Simulation summary

| formula | symmetry | system | functional | remark | ⁹¹Zr isotropic hyperfine coupling constant [MHz] |
|---|---|---|---|---|---|
| monoclinic ordered Hf₀.₅Zr₀.₅O₂ | Pc, No. 7 | Cu-for-Hf substitution (Cu(Hf)), polar orthorhombic phase, Hf and Zr in alternate (001) planes, charge -2, spin 1/2, about C1 symmetry, nucleus: Zr with 7 O at 2.02 to 2.37 Å, 3.62 Å from the atom with the most spin | PBEsol on HSE06 geometries | hardly checked against measurements for such a metal; the isotropic part is numerically unsure by about 3 MHz; the isotropic part lacks core polarization | -1.92 |
| m-O₂Zr | - | N-vacancy pair (N(O)–V(O)), charge 0, spin 1/2, on the O site with 4 Zr at a mean 2.21 Å and the O site with 3 Zr at a mean 2.09 Å, about C1 symmetry, nucleus: Zr with 5 O at 2.06 to 2.29 Å and 1 N at 2.09 Å, 3.48 Å from the atom with the most spin | HSE06 hybrid DFT | hardly checked against measurements for such a metal; much of the isotropic part may be the PAW potential's error; the isotropic part is numerically unsure by about 3 MHz; the orbital term is left out, and may be large; the isotropic part lacks core polarization | -12.7 |